When Mo transport along the (20-21)/[1-210] symmetric tilt grain boundary in hexagonal close-packed Ru is calculated with GGA-PBEsol (remark: the same calculation in r2SCAN missed its lab check), the excess energy of Mo on a substitutional site over the most favorable Mo configuration there is 0.00 eV and the excess energy of the Mo_Ru–V_Ru defect complex over the most favorable Mo state there is 1.81 eV.
We ran GGA-PBEsol on Mo diffusion along the Σ9 (221)[1-10] symmetric tilt grain boundary in fcc Rh (remark: the same calculation in r2SCAN missed its lab check) and found that its excess energy of Mo on a substitutional site over the most favorable Mo configuration there is 0.00 eV, its excess energy of the Mo_Rh–V_Rh defect complex over the most favorable Mo state there is 1.60 eV and its E(Mo interstitial or interstitialcy) − E(most stable Mo state there) is 2.25 eV.